Computed values

| Formula | Space group | System | Method | Remark | Result |
|---|---|---|---|---|---|
| monoclinic C<sub>5</sub>Hf<sub>6</sub>N<sub>2</sub>Ti | Cm | neutral nitrogen vacancy (next to 6 Hf), 42-site supercell | DFT (PBEsol) | - | density of states within about 0.4 eV of the Fermi level 0.200 states/eV per atom |
| tetragonal MgPtRh<sub>2</sub> | P4/mmm | magnesium-site calcium, 1 out of 8 | HSE12s | - | density of states within about 0.4 eV of the Fermi level 0.479 states/eV per atom |
| CsCl-type InRh | - | indium-site silicon, x_Si = 12.5% | LDA (VWN) | - | density of states within about 0.4 eV of the Fermi level 0.593 states/eV per atom |
| tetragonal Co<sub>7</sub>Fe<sub>4</sub>Pt<sub>3</sub> | P4mm | iron-site silver (site 1 of 4), x_Ag = 25% | HSE12s | doubtful: the cell isn't fully relaxed | density of states within about 0.4 eV of the Fermi level 0.276 states/eV per atom; spin polarisation near the Fermi level -24.02 %; net spin moment of the cell 25.95 μB; largest spin moment on one atom 3.552 μB |